First-principles data

formula; space group; system; method; remark; equilibrium activation energy Q for diffusion via Mo vacancies in the Mo-rich limit, measured from its lowest-energy site [eV]; activation energy for Mo-vacancy-mediated diffusion at equilibrium under Al-rich conditions, referenced to the most stable site [eV]
Mo3Al; Pm-3n; manganese impurity atoms dissolved, rich limits set by the pure elements or spontaneous vacancies, ignoring other compounds; PBEsol on r2SCAN geometries; "the same calculation in r2SCAN missed its lab check; this route is in doubt"; 6.43; 6.01